{"formula": "CdIn2F4", "sg": "I4/mmm, tetragonal", "case": "+3.6% equibiaxial strain in (001), other strain components zero", "xc": "r²SCAN+rVV10", "lowest Γ-point phonon frequency excluding acoustic modes (imaginary reported as negative) [cm^-1]": 50.09}